We ran DFT-PBEsol on the strontium indium oxide SrIn$_2$O$_4$ (space group Ama2) (-0.75% equibiaxial strain in (001)) and found that its electron effective mass is 0.30 electron masses.
We ran DFT (LDA) on C22H24S2 (space group P-1) (at 1.5 GPa) and found that its electron effective mass is 4.51 electron masses.